a free-standing (001) film of 6 cation layers cut from monoclinic (P21/c) ZrO2, 2×1 cell, bare, doped with 1 Y for Zr and 1 interstitial H per 54 Å² cell, dopants in the outermost cation layer / one-shot HSE06 on r2SCAN+rVV10 orbitals and geometries (remark: the same calculation in r2SCAN+rVV10 missed its lab check) / energy of segregation from the film centre (negative if exothermic): -1.514 eV per Y